First-principles data

Formula & System & Theory & Remark & Zero-point correction to the activation barrier (from the adsorbed state) [eV] & Zero-point correction to the transition-state energy (relative to the separated reactants) [eV] & Zero-point correction to the reaction energy (from the separated reactants to the separated products) [eV] \\
\hline
low-cristobalite SiO2(101) carrying 4.9 single (Q³) SiOH groups per 100 Å² & reaction Sn-O-H* + SiH(NMe2)3 → Sn-O-SiH(NMe2)2* + HNMe2 (next cycle's ligand exchange; following O-H* + SnCl4 → O-SnCl3* + HCl and then O-SnCl3* + H2O → O-SnCl2(OH)* + HCl and then O-SnCl2(OH)* + H2O → O-SnCl(OH)2* + HCl and then O-SnCl(OH)2* + H2O → O-Sn(OH)3* + HCl; the grafted Sn is bonded to one O and one OH of the surface), 1.63 nm² cell & r2SCAN+rVV10 & the starting surface has a lower form & -0.03 & 0.03 & 0.00 \\